At the rev-vdW-DF2 level, atomic S adsorbed on TiN(111), with a full layer of NH in the places of the next N (coverage 1.08 per nm²) (remark: an idealized termination; a bond of the surface opens) shows a shortest S-Ti bond length between adsorbate and surface of 2.13 Å.
At the rev-vdW-DF2 level, H₂S/C54-TiSi₂(001), clean surface (coverage 0.64 per nm², intact) (remark: the thin slab distorts; the surface is metastable, as it has a lower form; at best metastable, as a reacted form is lower in r2SCAN+rVV10) shows a shortest S-Ti bond length between adsorbate and surface of 2.60 Å.
At the r2SCAN+rVV10 level, adsorbed H₂S on rutile TiO₂(110) after chlorination to 2.6 terminal plus 2.6 bridging Cl per nm² (coverage 0.87 per nm², intact) shows a shortest S-Ti bond length between adsorbate and surface of 2.69 Å, a closest H···O hydrogen-bonding contact, adsorbate S-H as donor of 2.24 Å and a largest Δd(S-H) on adsorption of 0.011 Å.